Computed values

| Compound | Space group | Case | Method | Result |
|---|---|---|---|---|
| La3Pt4Zn4 | No. 12 | Cd_{Zn}, 1 in 12 | HSE | substitution energy E_sub 0.35 eV |
| Mn2Pd3Au6 | C2/m | - | GGA-PBEsol | formation energy -0.14 eV per atom |